crystal; space group; case; functional; remark; result
NaTiO(PO4); Cc, #9; -; r2SCAN+rVV10 with independent particles and HSE06's gap, where absorption reaches 1 per μm; by direct transitions alone, 0.03 eV above the indirect gap; threshold energy hν for an absorption coefficient of 1 per micron 4.85 eV
AlWO4; C2/m, #12; gap: HSE06, wavelength: 589, thickness: 500; r2SCAN with independent particles and HSE06's gap, where absorption reaches 1 per μm; by direct transitions alone, 0.09 eV above the indirect gap; threshold energy hν for an absorption coefficient of 1 per micron 2.43 eV
antimony selenide bromide (SbSeBr); Pnma, #62; -; an independent-particle absorption spectrum (r2SCAN, shifted to HSE06's gap); by direct transitions alone, 0.37 eV above the indirect gap; threshold energy hν for an absorption coefficient of 1 per micron 2.22 eV
stannous selenide (SnSe); Cmc21, #36; -; r2SCAN+rVV10 with independent particles and HSE06's gap, where absorption reaches 1 per μm; by direct transitions alone, 0.16 eV above the indirect gap; threshold energy hν for an absorption coefficient of 1 per micron 1.11 eV
Rb2Hg3Sn2F12; C2/m, #12; -; r2SCAN+rVV10 with independent particles and HSE06's gap, where absorption reaches 1 per μm; by direct transitions alone, 0.14 eV above the indirect gap; threshold energy hν for an absorption coefficient of 1 per micron 3.46 eV
NaCuSe; P63/mmc, #194; -; r2SCAN+rVV10 with independent particles and HSE06's gap, where absorption reaches 1 per μm; -; threshold energy hν for an absorption coefficient of 1 per micron 1.22 eV
CaBe2N2; I4/mcm, #140; -; r2SCAN with independent particles and HSE06's gap, where absorption reaches 1 per μm; by direct transitions alone, 0.82 eV above the indirect gap; threshold energy hν for an absorption coefficient of 1 per micron 4.50 eV
HgCd2Br6; C2/m, #12; -; r2SCAN+rVV10 with independent particles and HSE06's gap, where absorption reaches 1 per μm; by direct transitions alone, 0.46 eV above the indirect gap; threshold energy hν for an absorption coefficient of 1 per micron 3.61 eV
BaAcAgO3; Pmmn, #59; -; r2SCAN with independent particles and HSE06's gap, where absorption reaches 1 per μm; by direct transitions alone, 0.35 eV above the indirect gap; threshold energy hν for an absorption coefficient of 1 per micron 2.10 eV
xenotime-type scandium orthoarsenate; -; -; an independent-particle absorption spectrum (r2SCAN, shifted to HSE06's gap); -; "threshold energy hν for an absorption coefficient of 1 per micron 6.43 eV; high-frequency dielectric constant ε∞ in the independent-particle approximation 3.57; spread of the absorption onset energy E_onset between polarisations 0.05 eV; absorption coefficient at 589 nm 0.00 per μm; birefringence at 589 nm 0.123; calculated absorption onset relative to the band gap 0.42 eV"
NaB2AsO6; R-3, #148; gap: HSE06, wavelength: 589, thickness: 500; r2SCAN with independent particles and HSE06's gap, where absorption reaches 1 per μm; by direct transitions alone, 0.19 eV above the indirect gap; threshold energy hν for an absorption coefficient of 1 per micron 6.03 eV
technetium trioxide fluoride (TcO3F); P21/c, #14; -; r2SCAN+rVV10 with independent particles and HSE06's gap, where absorption reaches 1 per μm; -; threshold energy hν for an absorption coefficient of 1 per micron 4.34 eV
caesium trifluoride (CsF3); R-3m, #166; -; r2SCAN with independent particles and HSE06's gap, where absorption reaches 1 per μm; by direct transitions alone, 0.17 eV above the indirect gap; threshold energy hν for an absorption coefficient of 1 per micron 4.23 eV
alpha-diarsenic tritelluride; -; -; r2SCAN with independent particles and optB86b-vdW's gap, where absorption reaches 1 per μm; by direct transitions alone, 0.15 eV above the indirect gap; threshold energy hν for an absorption coefficient of 1 per micron 0.46 eV
KAg2PS4; I-42m; gap: HSE06, wavelength: 589, thickness: 500; r2SCAN with independent particles and HSE06's gap, where absorption reaches 1 per μm; by direct transitions alone, 1.16 eV above the indirect gap; threshold energy hν for an absorption coefficient of 1 per micron 3.44 eV
antifluorite Rb2Te; Fm-3m; -; r2SCAN with independent particles and HSE06's gap, where absorption reaches 1 per μm; by direct transitions alone, 0.20 eV above the indirect gap; threshold energy hν for an absorption coefficient of 1 per micron 2.86 eV
AgNbMoO6; Ima2, #46; -; r2SCAN with independent particles and HSE06's gap, where absorption reaches 1 per μm; by direct transitions alone, 0.13 eV above the indirect gap; threshold energy hν for an absorption coefficient of 1 per micron 3.72 eV
Na2LiSb; P63/mmc; gap: HSE06, wavelength: 760, thickness: 500; r2SCAN with independent particles and HSE06's gap, where absorption reaches 1 per μm; -; threshold energy hν for an absorption coefficient of 1 per micron 1.43 eV
SrCu2O2; I41/amd, #141; gap: HSE06, wavelength: 589, thickness: 500; r2SCAN with independent particles and HSE06's gap, where absorption reaches 1 per μm; -; threshold energy hν for an absorption coefficient of 1 per micron 3.20 eV
Rb2Zn2O3; Pbam; gap: HSE06, wavelength: 589, thickness: 500; r2SCAN with independent particles and HSE06's gap, where absorption reaches 1 per μm; -; threshold energy hν for an absorption coefficient of 1 per micron 2.75 eV
Ga2TeSe2; I41md, #109; -; r2SCAN+rVV10 with independent particles and r2SCAN+rVV10's gap, where absorption reaches 1 per μm; by direct transitions alone, 0.31 eV above the indirect gap; threshold energy hν for an absorption coefficient of 1 per micron 2.33 eV
AgLaOTe; P4/nmm, #129; gap: HSE06, wavelength: 589, thickness: 500; PBE with independent particles and HSE06's gap, where absorption reaches 1 per μm; -; threshold energy hν for an absorption coefficient of 1 per micron 2.41 eV
Mg2PaN3; C2/m; -; r2SCAN with independent particles and HSE06's gap, where absorption reaches 1 per μm; by direct transitions alone, 0.54 eV above the indirect gap; threshold energy hν for an absorption coefficient of 1 per micron 3.69 eV
Sr2La3N3H4; I4/mmm; -; r2SCAN with independent particles and G0W0's gap, where absorption reaches 1 per μm; by direct transitions alone, 0.03 eV above the indirect gap; threshold energy hν for an absorption coefficient of 1 per micron 1.00 eV
KAuS; Cmcm, #63; -; r2SCAN+rVV10 with independent particles and HSE06's gap, where absorption reaches 1 per μm; by direct transitions alone, 0.48 eV above the indirect gap; threshold energy hν for an absorption coefficient of 1 per micron 3.46 eV
RbKWO4; C2/m, #12; gap: HSE06, wavelength: 589, thickness: 500; r2SCAN with independent particles and HSE06's gap, where absorption reaches 1 per μm; by direct transitions alone, 0.48 eV above the indirect gap; threshold energy hν for an absorption coefficient of 1 per micron 6.68 eV
potassium metaborate (KBO2); R-3c, #167; gap: HSE06, wavelength: 589, thickness: 500; r2SCAN+rVV10 with independent particles and HSE06's gap, where absorption reaches 1 per μm; 0.74 eV above the gap; threshold energy hν for an absorption coefficient of 1 per micron 6.86 eV
Hg2Nb2O6Se; C2, #5; gap: HSE06, wavelength: 589, thickness: 500; r2SCAN with independent particles and HSE06's gap, where absorption reaches 1 per μm; by direct transitions alone, 0.22 eV above the indirect gap; threshold energy hν for an absorption coefficient of 1 per micron 3.27 eV
Cs4ZrTe3Se; Pnma, #62; gap: HSE06, wavelength: 589, thickness: 500; r2SCAN+rVV10 with independent particles and HSE06's gap, where absorption reaches 1 per μm; -; threshold energy hν for an absorption coefficient of 1 per micron 3.11 eV
AgI3; P-6m2; gap: HSE06, wavelength: 589, thickness: 500; r2SCAN with independent particles and HSE06's gap, where absorption reaches 1 per μm; -; threshold energy hν for an absorption coefficient of 1 per micron 2.74 eV
SiPCl; Pnnm, #58; -; an independent-particle absorption spectrum (r2SCAN+D4, shifted to HSE06's gap); by direct transitions alone, 0.45 eV above the indirect gap; threshold energy hν for an absorption coefficient of 1 per micron 3.66 eV
CaAsS3; P21/c, #14; -; r2SCAN with independent particles and HSE06's gap, where absorption reaches 1 per μm; by direct transitions alone, 0.13 eV above the indirect gap; threshold energy hν for an absorption coefficient of 1 per micron 3.32 eV